DFT results

| Crystal | Space group | experimental value | Theory | Heat of formation [eV atom⁻¹] |
|---|---|---|---|---|
| tetragonal SrC2 | I4/mmm | formation enthalpy = -75 kJ/mol (tetragonal, 298.15 K) | PBEsol | 0.10 |